First-principles data

## Lu4Se3S [Pm-3m], neutral Lu vacancy (next to 2 S and 4 Se), 32-atom cell, from the pure elements
PET-OMat-S (machine-learned potential) results
formation energy: -0.30 eV

## VRhSb [F-43m], neutral Rh vacancy, 24-atom cell, from the pure elements
r²SCAN+rVV10 results
formation energy: 1.05 eV